First-principles data

Ru(0001)-(2×2) with 0.25 ML of O in hcp sites, surface Ru atom (bonded to H, O and 9 Ru; 1.1 Å below the adsorbate-free surface's top heavy atom; one of 2 alike) beside reacted SiH3(NiPr2) (split into C6H14NSi (on O and Ru) and 3 × H (on Ru)), surface coverage 0.99 nm⁻²
functional: r²SCAN ΔSCF on r²SCAN+rVV10 geometries
remark: its lab check passed, but had no case like this; other products may be lower
binding energy E_b of the ruthenium 3d5/2 level with respect to the Fermi energy after calibration to one experimental line: 279.99 eV
Ru 3d5/2 binding energy shift relative to the substrate peak: 0.00 eV
ΔBE_initial(Ru 3d5/2) vs. substrate peak: 0.09 eV
relaxation contribution to the Ru 3d5/2 chemical shift with respect to the substrate peak: -0.09 eV

RuAl(110) (clean surface), surface Ru atom (bonded to H, 6 Al and 4 Ru, and to C of the adsorbate; 0.1 Å above the adsorbate-free surface's top heavy atom; one of 3 alike) beside reacted (benzene)(1,3-cyclohexadiene)ruthenium (split into C12H13Ru (on Al and Ru) and H (on Ru)), surface coverage 1.00 nm⁻²
functional: RPBE ΔSCF on r²SCAN+rVV10 geometries
remark: its lab check passed, but had no case like this; its calibration, in a metal, may not carry over; other products may be lower
binding energy E_b of the ruthenium 3d5/2 level with respect to the Fermi energy after calibration to one experimental line: 279.08 eV